Computed values

Al4SiS8 (F-43m) / r²SCAN+rVV10 / ρ: 2.77 g/cm^3 / cohesive energy (E_coh): 4.46 eV atom⁻¹
orthorhombic Hf2NaN3 (Fddd) / HSE / calculated minimum vertical gap between the valence and conduction bands: 1.76 eV / calculated E_gap with SO coupling: 1.62 eV
Ba2La2Cu2Ti2O11 (P4/mmm) / r²SCAN / E_f: -2.95 eV atom⁻¹
tetragonal Zr3ScC4 (I4/mmm) / r²SCAN / magnetic moment per atom: 0.00 μB/atom
tetragonal CuLaI4 (P4/nbm) / DD-r²SCANH with spin-orbit coupling / calculated bandgap: 3.48 eV
GaSbO4 (Pnc2) / r²SCAN+rVV10 / V/N: 10.5 A^3/atom
VMo2CrAl6Si2 (P1) / r²SCAN / bulk elastic modulus: 128 GPa
orthorhombic NpAgO4 (Cmmm), temperature: 1000 / PET-OMat corrected by r²SCAN, by classical dynamics / mean CLTE, 300 K to 1000 K (MD, DFT-corrected potential): 13.8 10⁻⁶/K
rhombohedral Sn3Te4 (R-3m), (0001) face / r²SCAN+rVV10 / surface energy per unit area: 0.17 J/m^2
CsAu3S2 (P-3m1) / r²SCAN+rVV10 / ρ: 7.84 g/cm^3 / cohesive energy (E_coh): 3.58 eV atom⁻¹
cubic CoFeSi2 (Fm-3m), (110) face / r²SCAN (remark: on (110), next to Co, Fe and Si) / r²SCAN co-adsorption energy of adjacent H2 fragments: 0.08 eV
trigonal Pb4AuPt3 (P-3m1), (11-21) face / r²SCAN / work function φ: 4.26 eV